First-principles data

PBEsol gives Al5P2AsSb2 (space group #160) an elastic Debye temperature of 364.0 K.
PBEsol gives SrPtGa3 (space group #63) an elastic Debye temperature of 267.4 K.
PET-OMat-S (machine-learned potential) gives Zr2CdAu (space group P21/m) an elastic Debye temperature of 239.7 K.
LDA predicts that ordered K0.5Na0.5H (space group #123) has an elastic Debye temperature of 404.0 K.
PBEsol predicts that Nb5Sn (space group #65) has an elastic Debye temperature of 313.3 K.
PBEsol predicts that NaLiB2C2 (space group #25) has an elastic Debye temperature of 1067 K.
PBEsol predicts that CrRh2 (space group #63) has an elastic Debye temperature of 526.8 K.
PET-MAD-S 1.6 (machine-learned potential) gives Al2AsSb (space group Pmc21) an elastic Debye temperature of 320.7 K.